DFT results

formula, system, theory, remark, bond length Ge-H [Å], shortest bond length Ge-Ge [Å], longest bond length Ge-Ge [Å], bond length Ge-In (to the adsorbate) [Å]
"OH/H-terminated Si0.5Ge0.5(100) (OH on Si and H on Ge of each dimer, alternating sides along the row)", "surface Ge atom (bonded to H and 2 Ge, and to In of the adsorbate; 1.3 Å below the adsorbate-free surface's top heavy atom) beside reacted InMe3 (split into C2H6In (on Ge and O) and CH3 (on Si)), areal coverage of 0.82 per square nanometer", r²SCAN+rVV10, one random arrangement of the alloy; other products may be lower, 1.56, 2.46, 2.49, 2.67